r²SCAN run on Cu₅Sc₄La (P4/mmm, no. 123) finished: interband contribution to ε_2 at 0.5 eV = 107, interband contribution to ε_2 at 0.75 eV = 44, interband contribution to ε_2 at 1 eV = 23, interband contribution to ε_2 at 1.25 eV = 11, interband contribution to ε_2 at 1.5 eV = 8.8, interband contribution to ε_2 at 2 eV = 8.3
r²SCAN run on BaPd4Al8 (I4/mmm) finished: interband contribution to ε_2 at 0.5 eV = 61, interband contribution to ε_2 at 0.75 eV = 35, interband contribution to ε_2 at 1 eV = 38, interband contribution to ε_2 at 1.25 eV = 36, interband contribution to ε_2 at 1.5 eV = 25, interband contribution to ε_2 at 2 eV = 18
r²SCAN run on ordered Sr₀.₅Ca₀.₅YIn₂ (R3̄m, no. 166) finished: interband contribution to ε_2 at 3 eV = 8.7, interband contribution to ε_2 at 5 eV = 6.7
r²SCAN run on Pt₂W₃N (P4₁32, no. 213) finished: interband contribution to ε_2 at 0.5 eV = 113, interband contribution to ε_2 at 0.75 eV = 71, interband contribution to ε_2 at 1 eV = 45, interband contribution to ε_2 at 1.25 eV = 47, interband contribution to ε_2 at 1.5 eV = 37, interband contribution to ε_2 at 2 eV = 33
r²SCAN run on GaIn₂Mg₈ (Immm, no. 71) finished: interband contribution to ε_2 at 0.5 eV = 65, interband contribution to ε_2 at 0.75 eV = 39, interband contribution to ε_2 at 1 eV = 32, interband contribution to ε_2 at 1.25 eV = 53, interband contribution to ε_2 at 1.5 eV = 71, interband contribution to ε_2 at 2 eV = 37
r²SCAN run on ZnPtNb (Immm, no. 71) finished: interband contribution to ε_2 at 3 eV = 19, interband contribution to ε_2 at 5 eV = 12
r²SCAN run on Zn₂Rh₃Mg (P4/mmm, no. 123) finished: interband contribution to ε_2 at 0.5 eV = 46, interband contribution to ε_2 at 0.75 eV = 23, interband contribution to ε_2 at 1 eV = 16, interband contribution to ε_2 at 1.25 eV = 11, interband contribution to ε_2 at 1.5 eV = 8.1, interband contribution to ε_2 at 2 eV = 9.9
r²SCAN run on Ga₃AuZr₂ (Fmmm, no. 69) finished: interband contribution to ε_2 at 3 eV = 19, interband contribution to ε_2 at 5 eV = 11
r²SCAN run on V3Fe5 (Cmmm) finished: interband contribution to ε_2 at 0.5 eV = 56, interband contribution to ε_2 at 0.75 eV = 47, interband contribution to ε_2 at 1 eV = 40, interband contribution to ε_2 at 1.25 eV = 31, interband contribution to ε_2 at 1.5 eV = 24, interband contribution to ε_2 at 2 eV = 21
r2SCAN+rVV10 run on CaBi2Cu2O4Te2 (I4/mmm) finished: interband contribution to ε_2 at 3 eV = 1.3, interband contribution to ε_2 at 5 eV = 8.7
r²SCAN run on Ir₃Ni₃Ti₂ (Pmmm, no. 47) finished: interband contribution to ε_2 at 0.5 eV = 78, interband contribution to ε_2 at 0.75 eV = 49, interband contribution to ε_2 at 1 eV = 36, interband contribution to ε_2 at 1.25 eV = 33, interband contribution to ε_2 at 1.5 eV = 37, interband contribution to ε_2 at 2 eV = 46
r2SCAN+rVV10 run on Cm2SiI2 (P-3m1) finished: interband contribution to ε_2 at 3 eV = 4.2, interband contribution to ε_2 at 5 eV = 6.8